Crystal  Space group  System  Functional  Remark  Formation energy [eV]
Ba2Au3Ge  Pmm2, no. 25  Vac_Au[0] (next to 1 Au and 2 Ge), 24-atom supercell, referenced to the pure elements  MACE-MPA-0 (machine-learned potential)  -  1.36
Mg2Au2Ag  P4/mbm, no. 127  Mg_Ag[0], 30-atom supercell, referenced to the pure elements  r2SCAN+SOC  doubtful: it includes the strain energy of another functional's geometry  -0.71
ordered Si0.5Sn0.5  Fmmm, no. 69  H_i[0], supercell of 32 atoms, under tin-rich conditions  r2SCAN+D3(BJ)+SOC  doubtful: it includes the strain energy of another functional's geometry  0.58
TiMoAl6  P4/mmm  neutral Al-on-Mo antisite, 32-atom cell, from the pure elements  DFT (PBEsol)  -  1.75
RuNi8  I4/mmm, no. 139  Vac_Ni[0] (next to 10 Ni and 2 Ru), supercell of 27 atoms, under nickel-rich conditions  MACE-MPA-0 (machine-learned potential)  -  1.58
Sc3P2Bi  P6_3/mmc, no. 194  Sc_Bi[0], 36-atom supercell, referenced to the pure elements  MACE-MPA-0 (machine-learned potential)  -  2.14
Y9Al3N2  P-3m1, no. 164  Al_Y[0] (13-fold site), 28-atom supercell, referenced to the pure elements  DFT (r2SCAN)  -  0.36
Sr2ScRuO6  R-3, no. 148  Sc_Sr[0], 30-atom supercell, referenced to the pure elements  SevenNet-0 (machine-learned potential)  not the ground state  -0.78